F-43m 3C-SiC with 1.56% Zn occupancy of the C site (7.6×10²⁰ cm⁻³), periodic array of neutral dopants, at the undoped r2SCAN lattice, no spin-orbit coupling by LAK on r2SCAN geometries (remark: not checked against measurements) -> Zn character of the CBM 1.8 %, minority-spin CBM minus majority-spin CBM 0.020 eV